Simulation summary

r²SCAN-L predicts that WMo$_{2}$VC$_{4}$ (space group Pmm2) has a calculated band gap of 0.0 eV.
r2SCAN gives Sr3SSe2 (space group P-3m1) (at 0.5 GPa) (remark: without LO-TO splitting) a top optical phonon of 238 cm⁻¹.